HSE06+D3(BJ) gives Se₄Sn₃Te₂ (P3m1) (at 3 GPa) a computed VBM–CBM gap of 0.00 eV.